At the revTPSS level, LaY2S3 in Immm (remark: doubtful: it includes the strain energy of another functional's geometry) shows a mixing energy relative to LaS and YS in the Fm-3m structure of 14.77 meV per atom.